Computed values

Calculations on Y on Zr's site next to a vacancy of O in HfZrO4 (space group Pc) (polar orthorhombic phase, Hf and Zr in alternate (001) planes, charge +2, spin 1/2, on the O site with 1 Hf and 2 Zr at a mean 2.11 Å, about C1 symmetry, nucleus: Hf with 7 O at 2.05 to 2.22 Å, 2.14 Å from the atom with the most spin) with DD-PBE0 on HSE06 geometries yield a Voronoi spin population of the atom of -0.019 electrons. Calculations on Zn-Si co-doped wurtzite AlN with 16.7% Zn and 16.7% Si on the cation sites ((0001) film, +1% biaxial strain, one Al32Zn8Si8N48 SQS, lowest-barrier unconstrained switching path found, 48 f.u.) with r2SCAN+rVV10 yield a transition-state cell volume normalised by the number of cation sites of 21.35 Å³, a c/a (TS) of 1.610 and a computed energy gap (at the transition state) of 2.8 eV. With r2SCAN+rVV10, we obtain for the band of the bend of GeH bonded to three Ge (2 modes per cell) at the reacting site after the step AsH3(g) → AsH2* + H* (at the two atoms of one dimer (bare Ge and bare Ge)) on bare Ge(001) slab with the (2×1) reconstruction (simulation cell of 2.6 nm²) (remark: the product may have lower forms) an intensity-weighted average harmonic wavenumber of 548 cm⁻¹ and an ω_harm (D in place of H) of 392 cm⁻¹. With PBEsol on r2SCAN geometries, we obtain for the model's 2 Ru atoms bonded to eight Ru and one O in the electrode in a stack of Ru(0001)/amorphous Al2O3/Ru(0001) stack (remark: atoms' shifts narrowly missed their lab check; one small model of the interface; the stack has a lower, rebuilt form) an initial-state ⟨ΔEB⟩ of Ru 3d referenced to the mean line inside the electrode of -0.10 eV, a minimum initial-state ΔEB(Ru 3d) relative to the mean EB inside the electrode of -0.18 eV and a maximum initial-state ΔEB(Ru 3d) relative to the mean EB inside the electrode of -0.03 eV. Calculations on interstitial O near the interface of SiO2 on 4H-SiC(11-20) (1.7 Å into the 4H-SiC from interface 2, bonded to 3 Si at charge +2, bonded to 1 C + 1 Si at charge -2) with DFT-r2SCAN (remark: one site in one model; includes a wider rearrangement of the stack; the defect moves or rebonds away from this site; not converged with the cell's size; the same calculation in HSE06 missed its lab check) yield a U_eff (q = +1) of -1.00 eV. Calculations on an N vacancy with added H and F near the interface of Al2O3 on GaN(0001) (1.5 Å inside GaN from interface 1, Al2O3/GaN on the (0001) Ga face) with HISS (remark: one site in one model; the same calculation in HSE06 missed its lab check) yield an ε(+1/-1) − E_VBM, GaN of 3.40 eV. With r2SCAN on HSE06 geometries, we obtain for rhodium replacing titanium (Rh_Ti) in antiferrodistortive strontium titanium oxide (charge +1, spin 1, about C1 symmetry, nucleus: Ti with 6 O at 1.85 to 2.14 Å, 3.99 Å from the atom with the most spin, mean of 2 alike) (remark: hardly checked against measurements for such a metal; some of the distortion may be the host's own; in a test radical the isotropic part was over 25% off the all-electron value) an isotropic part of the ⁴⁷Ti hyperfine tensor of 0.83 MHz and a ⁴⁷Ti anisotropic hyperfine coupling b (A∥ = a + 2b) of -0.03 MHz. With RPBE//rev-vdW-DF2, we obtain for AlH2I/D0_23-ZrAl3(110) (Al-terminated) (remark: the same calculation in rev-vdW-DF2 missed its lab check) a ΔE_ads (negative for stable adsorption) of -1.77 eV and a formation energy relative to Al(s), HI(g) and H2(g) of -1.89 eV. With r2SCAN+rVV10, we obtain for t-phase HfO2 (P42/nmc) doped with 3.12% Al (cation-site basis) and 1.56% H (anion-site basis) (zero external stress, random alloy modelled by one Hf31AlO63H SQS) (remark: the tetragonal cell is distorted, and is tetragonal only on average) a V/N_cation of 33.16 Å³. Calculations on an In atom (bonded to 6 O at 2.06 to 2.48 Å) in amorphous In-Ga-O with In:Ga = 3:1 (quenched sample no. 5, free of defects) with LAK on r2SCAN geometries (remark: such values missed their lab check, which had only other elements; a learned potential made the glass) yield an indium-115 quadrupolar coupling C_Q of 307 MHz. With optB88-vdW//rev-vdW-DF2, we obtain for the reaction Si2Cl6* → 2 SiCl3* on Si-terminated tetragonal MoSi2(112) precovered with 3.2 PF3 per nm² (1.24 nm² cell) (remark: the same calculation in rev-vdW-DF2 missed its lab check on clean surfaces' barriers; an adsorbed state may be short-lived; a lower path may have been missed; only an estimate, as no saddle converged) a forward activation barrier from the adsorbed reactant of 0.48 eV. With DFT-r2SCAN, we obtain for wurtzite ZnO with Li on 8.33% of the cation sites and Y on 8.33% of the cation sites (stress-free, one quasi-random Zn40Li4Y4O48 cell) (remark: not checked against measurements) a longitudinal wave velocity along the c axis at constant electric displacement of 5.81 km/s.